crystal	system	theory	remark	result
5-layer stack of H-MoTe2 in AbA BcB AbA BcB AbA stacking	anion positions in capital letters, lowest atomic plane first	optB86b-vdW	not checked against measurements; sensitive to the choice of valence shells	Eb per interface 24.93 meV Å⁻²
a-In–Ga–Zn–O with cation ratio In:Ga:Zn = 1:4:1	Ga atom (bonded to 5 O; 2.42 Å from the defect) at interstitial H (charge +1; as a hydroxyl; nearest metals Ga at 2.4 Å, Zn at 2.5 Å, In at 2.6 Å, In at 2.8 Å and Zn at 3.4 Å)	HSE06 on r2SCAN geometries	such values missed their lab check; a learned potential made the glass	gallium-71 quadrupolar coupling C_Q 18.4 MHz
transition state for B diffusion into Al-terminated Al3Ti(110)	between the most favorable on-surface site and the most favorable site in the first 2.15 Å below the surface, 1.4 B atoms/nm²	rev-vdW-DF2	the highest saddle may be that of a move along the surface	maximum host-atom displacement 0.45 angstrom; host deformation energy 0.50 eV
a-In-Zn-O (cation ratio In:Zn = 1:5)	O atom (bonded to 1 In and 3 Zn; 3.49 Å from the defect) at interstitial H (charge -1; as H on metal; nearest metals Zn at 1.7 Å, Zn at 1.7 Å, Zn at 2.9 Å, Zn at 3.1 Å and Zn at 3.2 Å)	LAK on r2SCAN geometries	such values missed their lab check; a learned potential made the glass; usually not the lowest form at this charge	C_Q(¹⁷O) -2.23 MHz